Simulation summary

| crystal | symmetry | system | theory | calculated min. direct gap [eV] |
|---|---|---|---|---|
| AlB₂N₂P | Cm | -1.5% [001] uniaxial strain, lateral dimensions fixed | DFT-LDA | 1.601 |
| Sn₃Ge₃Si₆N₁₆ | P1 | -1.5% (010) biaxial strain | HSE06@PBE | 4.194 |